Computed values

We ran PBE+D3(BJ) on Hf<sub>2</sub>S<sub>2</sub>SeTe (P3m1) (+2.4% (0001) biaxial strain) and found that its energy relative to the unstrained cell is 10.92 meV/atom and its mean in-plane stress, positive in tension is 3.152 GPa.
When Fe<sub>4</sub>Co (R-3m) (-3.6% biaxial strain parallel to (0001), zero out-of-plane strain) is calculated with PET-MAD-S 1.6 (machine-learned potential), the energy relative to the unstrained cell is 60.93 meV/atom and the mean in-plane stress, positive in tension is -31.30 GPa.
When ZrGe<sub>2</sub>N<sub>4</sub> (R3m) (+3% strain along [0001], no Poisson relaxation) is calculated with PET-OMAD-S+D3(BJ) (machine-learned potential), the energy relative to the unstrained cell is 8.931 meV/atom and the uniaxial stress, positive in tension is 8.227 GPa.
We ran DFT-PBE on Sr<sub>2</sub>ZrTiO<sub>6</sub> (I4/m) (+0.75% (001) biaxial strain) and found that its energy relative to the unstrained cell is 1.087 meV/atom and its mean in-plane stress, positive in tension is 2.033 GPa.
We ran PET-OMat-S (machine-learned potential) on Co<sub>3</sub>NiSi<sub>8</sub> (I4/mmm) (-2% (001) biaxial strain) and found that its energy relative to the unstrained cell is 6.393 meV/atom and its mean in-plane stress, positive in tension is -3.929 GPa.
When HfZr<sub>2</sub>CN<sub>2</sub> (C2) (uniaxial [010] strain of +3.6%) is calculated with PET-OMat-S (machine-learned potential), the energy relative to the unstrained cell is 16.49 meV/atom and the uniaxial stress, positive in tension is 12.02 GPa.
We ran PET-OMat-S (machine-learned potential) on In2GaS3 (Immm) (-0.75% biaxial strain in the (001) plane) and found that its energy relative to the unstrained cell is 0.654 meV/atom and its mean in-plane stress, positive in tension is -0.653 GPa.
When CZTS (Cu<sub>2</sub>ZnSnS<sub>4</sub>) (I-42m) (+2.4% biaxial strain parallel to (100), zero out-of-plane strain) is calculated with MACE-MPA-0 (machine-learned potential), the energy relative to the unstrained cell is 9.535 meV/atom and the mean in-plane stress, positive in tension is 2.965 GPa.
We ran DFT-PBEsol on ordered NbAs<sub>0.5</sub>P<sub>0.5</sub> (Imm2) (+1.5% shear deformation between [010] and [100]) and found that its energy relative to the unstrained cell is 2.201 meV/atom and its shear stress is 2.877 GPa.
When Al12Sb3PAs8 (Cm) (+0.5% biaxial strain in the (001) plane) is calculated with DFT-PBE, the energy relative to the unstrained cell is 0.426 meV/atom and the mean in-plane stress, positive in tension is 0.575 GPa.
We ran MACE-MPA-0 (machine-learned potential) on a sheet of WTe2 (+4% uniaxial strain in its plane, at right angles to a shortest lattice vector) and found that its energy relative to the unstrained cell is 15.62 meV/atom and its uniaxial stress, positive in tension is 3.371 N/m.
When ordered W<sub>0.5</sub>Mo<sub>0.5</sub>Al<sub>5</sub> (P312) (uniaxial [1-100] strain of +0.75%) is calculated with PET-OMat-S (machine-learned potential), the energy relative to the unstrained cell is 0.566 meV/atom and the uniaxial stress, positive in tension is 1.582 GPa.
We ran MACE-MPA-0 (machine-learned potential) on LiCaMg2 (P4/mmm) (+2.4% biaxial strain in the (001) plane) and found that its energy relative to the unstrained cell is 2.311 meV/atom and its mean in-plane stress, positive in tension is 0.587 GPa.
We ran MACE-MPA-0 (machine-learned potential) on Mn3Co6Ga2Ge (P-3m1) (-4.5% uniaxial strain along [11-20], other dimensions held) and found that its energy relative to the unstrained cell is 27.92 meV/atom and its uniaxial stress, positive in tension is -17.65 GPa.
We ran DFT (LDA) on Ba<sub>2</sub>ZrTiO<sub>6</sub> (P4mm) (uniaxial [100] strain of -1%) and found that its energy relative to the unstrained cell is 1.137 meV/atom and its uniaxial stress, positive in tension is -2.743 GPa.
When InAlN2 (P3m1) (+0.75% uniaxial strain along [0001]) is calculated with DFT-r2SCAN, the energy relative to the unstrained cell is 0.653 meV/atom and the uniaxial stress, positive in tension is 2.275 GPa.
We ran DFT-r2SCAN on Pb<sub>3</sub>HfNb<sub>2</sub>O<sub>9</sub> (Cmmm) (-2.4% (001) biaxial strain) (remark: doubtful) and found that its energy relative to the unstrained cell is 20.91 meV/atom.
We ran DFT-PBE on cesium hexabromoselenate (Cs<sub>2</sub>SeBr<sub>6</sub>) (Fm-3m) (+1% biaxial strain parallel to (001), zero out-of-plane strain) and found that its energy relative to the unstrained cell is 0.806 meV/atom and its mean in-plane stress, positive in tension is 0.292 GPa.
When silica (SiO<sub>2</sub>) (C2) (+1.2% shear deformation between [100] and [010]) is calculated with BKS (force field), the energy relative to the unstrained cell is 0.116 meV/atom and the shear stress is 0.166 GPa.
When NbN (I41md) (-0.75% biaxial strain in the (001) plane) is calculated with DFT-r2SCAN, the energy relative to the unstrained cell is 3.314 meV/atom and the mean in-plane stress, positive in tension is -6.280 GPa.
We ran DFT-PBEsol on RuAl<sub>2</sub> (I4/mmm) (uniaxial [100] strain of +1%) and found that its energy relative to the unstrained cell is 0.908 meV/atom and its uniaxial stress, positive in tension is 2.316 GPa.
We ran Stillinger-Weber (force field) on Cd<sub>4</sub>Hg<sub>2</sub>SSe<sub>5</sub> (P3m1) (+1% strain along [0001], no Poisson relaxation) and found that its energy relative to the unstrained cell is 0.842 meV/atom and its uniaxial stress, positive in tension is 0.996 GPa.
We ran DFT-PBE on InGaP2 (P3m1) (+1.6% biaxial strain in the (0001) plane, other dimensions held) and found that its energy relative to the unstrained cell is 5.544 meV/atom and its mean in-plane stress, positive in tension is 2.358 GPa.
We ran MACE-MPA-0 (machine-learned potential) on Cd<sub>3</sub>SeTe<sub>2</sub> (I-4m2) (+1.6% (001) biaxial strain) and found that its energy relative to the unstrained cell is 1.768 meV/atom and its mean in-plane stress, positive in tension is 0.506 GPa.